Simulation summary

compound & space group & theory & surface energy [J/m2] \\
\hline
(100)-oriented YB3O6 surface & C2, No. 5 & DFT (r2SCAN) & 0.8 \\
(301)-oriented TiTa8 surface & I4/mmm, No. 139 & DFT (PBEsol) & 2.5 \\